Calculated properties

## Mg2TiO4 (Imma), -0.8% biaxial strain in the (010) plane
GGA-PBEsol results
me*: 1.64 mₑ

## Mg₃Cd₄Se₇ (R3m)
HLE16 results
me*: 0.27 mₑ

## SrHOBr (P6₃mc)
HSE06 results
me*: 0.35 mₑ

## Ag2InCl5 (Cmcm)
GGA-PBEsol results
me*: 0.39 mₑ